DFT results

Compound; Symmetry; Method; Electron effective mass [m_e]
orthorhombic CaZrO3; Pnma; DFT (PBE); 0.85